DFT results

r2SCAN+rVV10 gives a three-coordinated Si dangling-bond site (all three neighbours O) near the interface of SiO<sub>2</sub> on a Si(001) substrate, interface model 2 (2.6 Å into the amorphous SiO2 from interface 1, total charge 0, reaction: Si• + NH3 → Si-NH2 + H) (remark: one path at one site in one model; the released atom ends up bonded, not free; an end point may not be fully relaxed; a higher saddle may be missing; more than one step, with one saddle converged; not checked against measurements) an energy of the transition state with respect to the neutral dangling bond plus free NH<sub>3</sub> of 0.62 eV.
HSE06 gives Si dangling bond with two Si and one O back bonds near the Si(001)/Al<sub>2</sub>O<sub>3</sub> interface (0.6 Å into the Si from interface 1, the upper (001) face of Si against Al2O3, total charge 0, reaction: Si• + NH3 → Si-NH2 + H) (remark: one path at one site in one model; the bonds that change differ from those named; the released atom ends up bonded, not free; not checked against measurements) an energy of the transition state with respect to the neutral dangling bond plus free NH<sub>3</sub> of 0.73 eV and a final-state energy relative to the isolated neutral dangling bond and gas-phase NH<sub>3</sub> of 0.47 eV.
LC-ωPBE predicts that an O3≡Ge• dangling bond near the GeO<sub>2</sub>/Ge(001) interface (3.7 Å into the amorphous GeO2 from interface 2, total charge 0, reaction: Ge• + NH3 → Ge-NH2 + H) (remark: one path at one site in one model; the bonds that change differ from those named; an end point may not be fully relaxed; not checked against measurements) has an energy of the transition state with respect to the neutral dangling bond plus free NH<sub>3</sub> of 1.29 eV.
LC-ωPBE predicts that a •Si≡O_3 centre near the polar-face 4H-SiC/SiO<sub>2</sub> interface (4.6 Å into the amorphous SiO2 from interface 1, the Si face, (0001), of 4H-SiC against SiO2, total charge 0, reaction: Si• + NH3 → Si-NH2 + H) (remark: one path at one site in one model; the bonds that change differ from those named; not checked against measurements) has an energy of the transition state with respect to the neutral dangling bond plus free NH<sub>3</sub> of 0.80 eV and a final-state energy relative to the isolated neutral dangling bond and gas-phase NH<sub>3</sub> of 0.00 eV.